Calculated properties

[r2SCAN+SOC] SrCuGaN (P4/nmm), neutral Sr vacancy, 32-atom cell, from the pure elements (remark: doubtful: it includes the strain energy of another functional's geometry): formation enthalpy = 4.38 eV
[DFT-r2SCAN] Pd5V4(001) surface (I4/mmm, tetragonal), 5.5 Å thick film: nearest-neighbor distance averaged over all atoms = 2.558 Å, z_max − z_min of the slab's atomic positions = 3.909 Å, minimum nearest-neighbour distance = 2.428 Å